Calculated properties

interstitially incorporated Ni in amorphous HfAl₂O₅, charge state q = +2, electron chemical potential at midgap, average over the cells' most stable sites; DD-PBE0 on r2SCAN geometries (remark: not checked against measurements; a learned potential made the glass; the glass settled further in some cells); solution energy relative to a free Ni atom: -3.82 eV
AlCTi₂ (P6₃/mmc, No. 194), interstitial tungsten atom (Wᵢ); RPBE on r2SCAN geometries (remark: not checked against measurements; a lower, disordered structure isn't counted; it pushes an atom of Ti off its site); dissolution energy of W, referenced to bulk W: 2.60 eV
molybdenum monocarbide (P6̄m2, No. 187), calcium-for-molybdenum substitution (CaMo); RPBE on r2SCAN geometries (remark: not checked against measurements); dissolution energy of Ca with elemental bulk Ca and Mo as reference states: 5.20 eV
ruthenium aluminide (Pm3̄m, No. 221), potassium-for-aluminum substitution (KAl), rich limits from the elemental reference phases or the onset of spontaneous vacancy formation, neglecting secondary compound phases; r²SCAN (remark: not checked against measurements); heat of solution of bulk potassium at the Ru-rich limit: 6.83 eV; heat of solution of bulk potassium at the Al-rich limit: 8.26 eV
W (Im-3m), Hf on W's site; PBEsol on r2SCAN geometries (remark: not checked against measurements); dissolution energy of Hf, referenced to bulk Hf: -0.24 eV
Ta4N5 (I4/m, tetragonal), gold-on-nitrogen substitution, energetically preferred site among the inequivalent ones; r²SCAN (remark: not checked against measurements); Au impurity formation energy, referenced to bulk Au and N₂: 5.35 eV
vitreous HfAl₂O₅, one Ne atom, most stable site in a single supercell, center 2.43 Å from the nearest unperturbed host atom, shortest guest–host distance d(Ne–O) = 2.54 Å; r2SCAN on r2SCAN+rVV10 geometries (remark: not checked against measurements; a learned potential made the glass); E_sol (vs. free gas, < 0 if bound): 0.33 eV
Y atom inserted into amorphous SiBCN containing 8% H, charge state q = +1, electron chemical potential at midgap, average over the cells' most stable sites; DD-PBE0 on r2SCAN geometries (remark: not checked against measurements; the glass is a bond-switching model; the guest binds to a flaw of the glass in some cells; the glass settled further in some cells); solution energy relative to a free Y atom: -7.68 eV
extra Co atom in ordinary-density amorphous SiO₂ built by bond switching, charge state q = +2, electron chemical potential at midgap, average over the cells' most stable sites; DD-PBE0 on r2SCAN geometries (remark: not checked against measurements; the glass is a bond-switching model); solution energy relative to a free Co atom: -1.79 eV
interstitially incorporated Mo in amorphous As₂Se₃, charge state q = +3, electron chemical potential at midgap, average over the cells' most stable sites; DD-PBE0 on r2SCAN geometries (remark: not checked against measurements; a learned potential made the glass; the guest binds to a flaw of the glass in some cells); solution energy relative to a free Mo atom: -4.29 eV
titanium diboride (P6/mmm, No. 191), chromium-for-titanium substitution (CrTi), rich limits from the elemental reference phases or the onset of spontaneous vacancy formation, neglecting secondary compound phases; PBEsol on r2SCAN geometries (remark: not checked against measurements; may not be converged with the cell's size); heat of solution of bulk chromium at the Ti-rich limit: 2.58 eV; heat of solution of bulk chromium at the B-rich limit: -0.81 eV
an extra Rh atom in amorphous Na2Si2O5, charge +1, Fermi level at mid-gap, mean over cells' lowest sites; HSE06 on r2SCAN geometries (remark: not checked against measurements; a learned potential made the glass); solution energy relative to a free Rh atom: -2.83 eV
titanium disilicide (Cmcm, No. 63), gallium-for-titanium substitution (GaTi); PBEsol on r2SCAN geometries (remark: not checked against measurements); dissolution energy of Ga with elemental bulk Ga and Ti as reference states: 4.56 eV
dimolybdenum carbide (Pbcn, No. 60), silicon-for-carbon substitution (SiC); RPBE on r2SCAN geometries (remark: not checked against measurements); heat of solution of silicon (references: bulk Si, diamond-phase carbon): 3.10 eV
IrO2 (P42/mnm), interstitial Ge; optB86b-vdW on r2SCAN geometries (remark: not checked against measurements; it pushes an atom of Ir off its site); dissolution energy of Ge, referenced to bulk Ge: 3.32 eV
an extra Ni atom in amorphous AlN, charge +2, Fermi level at mid-gap, mean over cells' lowest sites; r²SCAN (remark: not checked against measurements; a learned potential made the glass); dissolution energy relative to bulk Ni: 2.37 eV; solution energy relative to a free Ni atom: -2.22 eV
MoN (Pnma), Ta on Mo's site; RPBE on r2SCAN geometries (remark: not checked against measurements; the perfect host can distort, which makes this less sure); dissolution energy of Ta with elemental bulk Ta and Mo as reference states: -1.07 eV
vanadium mononitride (P6̄m2, No. 187), interstitial zinc atom (Znᵢ); optB86b-vdW on r2SCAN geometries (remark: not checked against measurements; a structure wasn't relaxed in its final electronic state); dissolution energy of Zn, referenced to bulk Zn: 9.73 eV
dinickel silicide (Pnma, No. 62), germanium-for-nickel substitution (GeNi), most stable of the symmetry-inequivalent sites, chemical-potential limits from the pure elements or the onset of spontaneous vacancies, other compounds neglected; PBEsol on r2SCAN geometries (remark: not checked against measurements); heat of solution of bulk germanium at the Ni-rich limit: 2.36 eV; heat of solution of bulk germanium at the Si-rich limit: 1.43 eV
TiN (Fm-3m), Be on Ti's site; r²SCAN (remark: not checked against measurements); dissolution energy of Be with elemental bulk Be and Ti as reference states: 2.64 eV
AlSc (Pm3̄m, No. 221), manganese-for-aluminum substitution (MnAl), rich limits from the elemental reference phases or the onset of spontaneous vacancy formation, neglecting secondary compound phases; optB86b-vdW on r2SCAN geometries (remark: not checked against measurements); heat of solution of bulk manganese at the Sc-rich limit: -0.23 eV; heat of solution of bulk manganese at the Al-rich limit: 0.72 eV
interstitially incorporated Sr in amorphous Si₂N₂O, charge state q = +2, electron chemical potential at midgap, average over the cells' most stable sites; r²SCAN (remark: not checked against measurements; a learned potential made the glass; the guest binds to a flaw of the glass in some cells); dissolution energy relative to bulk Sr: -1.65 eV; solution energy relative to a free Sr atom: -3.48 eV
diniobium nitride (P3̄1m, No. 162), vanadium-for-niobium substitution, rich limits from the elemental reference phases or the onset of spontaneous vacancy formation, neglecting secondary compound phases; RPBE on r2SCAN geometries (remark: not checked against measurements); heat of solution of bulk vanadium at the Nb-rich limit: 0.28 eV; heat of solution of bulk vanadium at the N-rich limit: -0.94 eV
interstitially incorporated Nb in amorphous W₆₄B₂₀N₁₆, geometry-optimized from the largest cavities, site average; r²SCAN (remark: not checked against measurements; a learned potential made the glass); dissolution energy relative to bulk Nb: -0.18 eV
interstitially incorporated Rh in amorphous W₂N, geometry-optimized from the largest cavities, site average; PBEsol on r2SCAN geometries (remark: not checked against measurements; a learned potential made the glass; the glass settled further at some sites; an estimate, as the glass settled further at some sites); dissolution energy relative to bulk Rh: -0.17 eV
TiC (Fm-3m), Fe on Ti's site, rich limits set by the pure elements or spontaneous vacancies, ignoring other compounds; optB86b-vdW on r2SCAN geometries (remark: not checked against measurements); heat of solution of bulk iron at the Ti-rich limit: 2.47 eV; heat of solution of bulk iron at the C-rich limit: 1.61 eV
interstitially incorporated B in amorphous Ti₄₇N₃₃O₂₀, geometry-optimized from the largest cavities, site average; r²SCAN (remark: not checked against measurements; a learned potential made the glass); dissolution energy relative to bulk B: 0.82 eV
purple gold (Fm3̄m, No. 225), niobium-for-gold substitution (NbAu), rich limits from the elemental reference phases or the onset of spontaneous vacancy formation, neglecting secondary compound phases; PBEsol on r2SCAN geometries (remark: not checked against measurements); heat of solution of bulk niobium at the Au-rich limit: 3.94 eV; heat of solution of bulk niobium at the Al-rich limit: 2.58 eV
osmium (P6₃/mmc, No. 194), silver at a substitutional site (AgOs); PBEsol on r2SCAN geometries (remark: not checked against measurements); dissolution energy of Ag, referenced to bulk Ag: 2.51 eV
interstitially incorporated Pt in amorphous Si₃N₄, charge state q = -1, electron chemical potential at midgap, average over the cells' most stable sites; r²SCAN (remark: not checked against measurements; a learned potential made the glass; the guest binds to a flaw of the glass in some cells; charge or spin leaves the guest in some cells; the glass settled further in some cells); dissolution energy relative to bulk Pt: 1.93 eV; solution energy relative to a free Pt atom: -3.73 eV
vitreous SnO₂, one Ar atom, most stable site in a single supercell, center 2.71 Å from the nearest unperturbed host atom, shortest guest–host distance d(Ar–O) = 2.81 Å; PBE0-D3(BJ) on r2SCAN+rVV10 geometries (remark: not checked against measurements; a learned potential made the glass); E_sol (vs. free gas, < 0 if bound): 0.12 eV
niobium disilicide (P6₂22, No. 180), aluminum-for-silicon substitution (AlSi), rich limits from the elemental reference phases or the onset of spontaneous vacancy formation, neglecting secondary compound phases; RPBE on r2SCAN geometries (remark: not checked against measurements); heat of solution of bulk aluminum at the Nb-rich limit: -0.58 eV; heat of solution of bulk aluminum at the Si-rich limit: 0.20 eV